Simulation summary

With MACE-MPA-0 (machine-learned potential), we obtain for Y₂RuZnB (P4/mmm) an elastic stiffness coefficient c44 of 13.81 GPa, a max. Γ phonon freq. (computed cell) of 552.1 1/cm, a Hill-averaged Poisson ratio of 0.328, a polycrystalline longitudinal sound velocity of 4.517 km s⁻¹, a vt (polycrystal) of 2.285 km s⁻¹ and a Debye characteristic temperature from elastic data of 278.9 K.
Calculations on Ti₆AgAu (F4₁32) (SL with (m, n) = (2, 2)) with HSE06 (remark: doubtful: it includes the strain energy of another functional's geometry) yield a formation energy of -0.13 eV atom⁻¹.